Calculated properties

the solution-phase equilibrium [TeO(C₂H₄NO₂)(OH)₄]⁻ ⇄ [TeO₂(C₂H₄NO₂)(OH)₃]²⁻ + H⁺ (solvent: water) (ligand, in any protonation state: glycinate) was studied in PBE0-D3(BJ)/SMD//B3LYP-D4 with 12 explicit outer waters (remark: the same calculation in ωB97M-V/SMD missed its lab check; the method's mean absolute error on like measurements is 2.2 log units), where its pKa value at 25 °C equals 7.9.

Within DLPNO-CCSD(T)/CBS//B3LYP-D4 plus ωB97M-V/SMD solvation with no outer waters and a literature proton hydration energy, the solution-phase equilibrium [TaO(H₃SiO₄)(OH)₃(H₂O)]⁻ ⇄ [TaO(H₂SiO₄)(OH)₃(H₂O)]²⁻ + H⁺ (solvent: water) (ligand, in any protonation state: silicate) (remark: the same calculation in ωB97M-V/SMD missed its lab check; the method's mean absolute error on like measurements is 4.4 log units) is found to have a pKa value at 25 °C of 15.4.

the acid dissociation [Ti(C₆H₄O₂)₂(H₂O)₂] ⇌ [Ti(C₆H₄O₂)₂(OH)(H₂O)]⁻ + H⁺ in water (ligand, in any protonation state: catecholate) was studied in ωB97M-V/C-PCM//B3LYP-D4 with no outer waters and a literature proton hydration energy (remark: the same calculation in ωB97M-V/SMD missed its lab check), where its pKa value at 25 °C equals -1.6.

aqueous dissociation ([Zr(C₂H₅NO₂)(OH)₂(H₂O)₄]^2+ = [Zr(C₂H₄NO₂)(OH)₂(H₂O)₃]^+ + H₂O + H^+) (ligand, in any protonation state: glycinate) was studied in r2SCAN-D4/SMD//B3LYP-D4 with no outer waters and a literature proton hydration energy (remark: the same calculation in ωB97M-V/SMD missed its lab check; the method's mean absolute error on like measurements is 4.0 log units), where its pKa value at 25 °C equals 0.4.